Simulation summary

G0W0@ωB97X-D3(BJ)//ωB97X-D3(BJ) run on gaseous CF3CF2CH3, name: 1,1,1,2,2-pentafluoropropane finished: binding energy of occupied level 7 (counted from the highest, with levels of like energy grouped) = 17.3 eV, binding energy of occupied level 8 (counted from the highest, with levels of like energy grouped) = 18.4 eV, binding energy of occupied level 9 (counted from the highest, with levels of like energy grouped) = 19.5 eV
PBEsol on r2SCAN geometries run on TiSi2 (Fddd, orthorhombic), vacancy-mediated migration of Co, starting from Co_Si + V_Si, lowest-energy pair with Co moved to the Ti site, axes a < b < c, rich limits from the elemental phases or spontaneous vacancy formation, competing compounds ignored (remark: the same calculation in r2SCAN missed its lab check; an upper bound; diffusion in real samples may be far faster) finished: activation energy of diffusion with equilibrium vacancies (Ti-rich) = 2.17 eV, activation energy of diffusion with equilibrium vacancies (Si-rich) = 3.18 eV
r2SCAN+rVV10//rev-vdW-DF2 run on reaction Ru(Me-amd)2(CO)2* → Ru(Me-amd)(CO)2* + Me-amd* on Al-terminated RuAl(100) precovered with 1.9 Me-amd per nm², 1.61 nm² cell, Me-amd: N,N'-dimethylacetamidinate (remark: the same calculation in rev-vdW-DF2 missed its lab check on clean surfaces' barriers; the clean surface was searched harder than the layer; DFT didn't follow the whole path; the clean surface's value is doubtful) finished: energy of the transition state less that on the clean surface, both relative to the gas = -0.08 eV
transition-state theory on PBEsol run on single W adatom on the Ru(0001) surface alloy with 25 at.% Mg in the outermost layer (remark: not checked against measurements; the added element's arrangement is assumed) finished: rate per path of hopping in the easiest direction (25 °C) = 3.3e-32 s⁻¹, rate per path of hopping in the easiest direction (100 °C) = 2.3e-23 s⁻¹, rate per path of hopping in the easiest direction (250 °C) = 2.8e-13 s⁻¹, rate per path of hopping in the easiest direction (400 °C) = 1.1e-07 s⁻¹
LAK on r2SCAN geometries run on amorphous In-Ga-O with In:Ga = 2:1, O atom (bonded to 1 In and 2 Ga; 2.78 Å from the defect) at an O vacancy holding two H (charge +2; as one H on metal and a hydroxyl; the missing O was bonded to 2 In and 2 Ga; nearest metals Ga at 1.9 Å, In at 2.2 Å, In at 2.3 Å, Ga at 3.3 Å and Ga at 3.5 Å) (remark: such values missed their lab check; a learned potential made the glass) finished: quadrupole coupling C_Q of ¹⁷O = 4.96 MHz
r2SCAN+rVV10 run on Si0.5Ge0.5(100)-(2×1), with one H on each dimer atom, etch step (*Ge)2(*SiH)Ge• + SF4(g) → (*Ge)2(*SiH)GeF + SF3(g) (the dangling bond taking F from SF4), 1.22 nm² cell (remark: not checked against measurements; a structure isn't fully relaxed; one random arrangement of the alloy) finished: reaction energy (from the separated reactants to the separated products) = -0.78 eV, desorption energy of the gaseous product = 0.39 eV
transition-state theory on r2SCAN+rVV10 run on WO3 glass, reaction W-O + H2O → W-OH + H-O of one molecule with one W-O bond, for one 1.76 Å W–O bond chosen for its low-energy transition state, attacked W coordinated by 5 O, leaving O by 2 W, W–O–W angle 126° (remark: not checked against measurements; a learned potential made the glass; other bonds change too; its cells are open ones, with large voids; no tunnelling or back reaction) finished: log10 of the prefactor in s⁻¹ (including the zero-point term, 25 °C) = 14.7, log10 of the prefactor in s⁻¹ (including the zero-point term, 400 °C) = 13.7, log10 of the prefactor in s⁻¹ (including the zero-point term, 900 °C) = 13.4
r2SCAN+rVV10 on rev-vdW-DF2 geometries run on bare θ-TaN(0001), ending in Ta, ordered monolayer of the carboxylic acid C5H10O2 (R-COOH → RCOO* + ½ H2, R = butyl), grafting density 5.38 molecules/nm², 2 per simulation cell (remark: this kind of calculation missed its lab check; such changes were mostly too negative; a carboxylate has bent over, and binds through its carbon too) finished: change in work function on coating = -1.84 eV
r2SCAN ΔSCF on r2SCAN+rVV10 geometries run on hydroxylated α-Al2O3(0001) slab carrying 15.3 bridging OH groups per square nanometer of surface, C atom (in C2H5Al; bonded to 3 H and C) of the adsorbed product of the step O-H* + O-AlEt2* → (O)2AlEt* + C2H6 (earlier: AlEt3 monomer binds at O-H and loses Et as C2H6), surface coverage 0.73 nm⁻² (remark: not checked against measurements; the product may have lower forms) finished: initial-state part of the C 1s shift (relative to C bonded to 3 H and C in gaseous AlEt3) = -0.35 eV, final-state (screening) part of the C 1s shift (relative to C bonded to 3 H and C in gaseous AlEt3) = -0.78 eV
HSE06 (partly with r2SCAN force constants) + T-matrix run on zinc-blende BP, W at the B position, uncharged, spin magnetic moment 1 μ_B (remark: not checked against measurements; leaves out scattering by the defect's spin or reorientation; rough, as its electronic state depends on the k-points; the force constants are rough) finished: lowest resonant phonon-scattering frequency (sharp or broad, from the scattering phase shifts) = 3.0 THz
HSE06 ΔSCF on r2SCAN+rVV10 geometries run on α-quartz SiO2(0001) with a geminal silanol density of 9.7 nm⁻², C atom (in C2H6In; bonded to 3 H and In; one of 2 alike) of the adsorbed product of the step O-H* + InMe3 → O-InMe2* + CH4, surface coverage 0.70 nm⁻² (remark: its lab check passed, but had no case like this; the product may have lower forms) finished: core-level C 1s binding energy (from the vacuum level of the adsorbate-free surface, calibrated to one measured line) = 289.45 eV
PBEsol on HSE06 geometries run on SiO2-on-silicon system with (001) substrate orientation, Si dangling bond (backed by three Si, a centre of the Pb family) (charge -1; 0.8 Å into the Si from the interface; nearest its centre are Si at 0.0 Å, Si at 2.3 Å and Si at 2.4 Å) in a stack (remark: atoms' shifts narrowly missed their lab check; one small model of the interface) finished: initial-state Si 2p binding-energy shift caused by the defect (one atom 0.0 Å from the defect's centre) = -1.12 eV, initial-state Si 2p binding-energy shift caused by the defect (one atom 2.3 Å from the defect's centre) = -0.50 eV, initial-state Si 2p binding-energy shift caused by the defect (one atom 2.4 Å from the defect's centre, the lower in value of 2 sorts there) = -0.63 eV, initial-state Si 2p binding-energy shift caused by the defect (one atom 2.4 Å from the defect's centre, the higher in value of 2 sorts there) = -0.53 eV, initial-state O 1s binding-energy shift caused by the defect (one atom 3.3 Å from the defect's centre) = -0.60 eV, initial-state O 1s binding-energy shift caused by the defect (one atom 3.4 Å from the defect's centre) = -0.57 eV